First-principles data

We ran DFT-r2SCAN on RuPd4Pt5 [P4/mmm] and found that its distance between the nearest ruthenium and platinum atoms is 2.69 Å, its NN Pd–Pd separation is 2.75 Å and its NN Pt–Pt separation is 2.75 Å.
We ran DFT-r2SCAN on orthorhombic Ti₃LiNaO₇ [Fmmm, no. 69] and found that its distance between the nearest titanium and oxygen atoms is 1.84 Å, its distance between the nearest lithium and oxygen atoms is 2.00 Å and its distance between the nearest sodium and oxygen atoms is 2.29 Å.
We ran r²SCAN+rVV10 on triclinic C₁₅H₁₃ClN₄O₂ [P1̄, no. 2] and found that its distance between the nearest carbon and chlorine atoms is 1.73 Å.
When rhombohedral AcRhB₂O₆ [R3̄, no. 148] is calculated with DFT-r2SCAN, the distance between the nearest boron and oxygen atoms is 1.38 Å, the distance between the nearest rhodium and oxygen atoms is 2.04 Å and the distance between the nearest actinium and oxygen atoms is 2.54 Å.
We ran DFT-r2SCAN on PtRhSnO6 [P42nm] and found that its distance between the nearest rhodium and oxygen atoms is 1.97 Å, its distance between the nearest platinum and oxygen atoms is 1.99 Å and its distance between the nearest tin and oxygen atoms is 2.03 Å.
We ran r²SCAN+rVV10 on rhombohedral calcium arsenide (Ca₃As₂) [R3̄c, no. 167] and found that its distance between the nearest calcium and arsenic atoms is 2.89 Å.
We ran r²SCAN+rVV10 on triclinic C₁₈H₁₈AuN₆NaO₂S₆ [P1̄, no. 2] and found that its distance between the nearest sodium and oxygen atoms is 2.28 Å and its distance between the nearest gold and sulfur atoms is 2.32 Å.
We ran DFT-r2SCAN on SrCu2Ga5 [Immm] and found that its distance between the nearest copper and gallium atoms is 2.38 Å and its distance between the nearest strontium and copper atoms is 3.27 Å.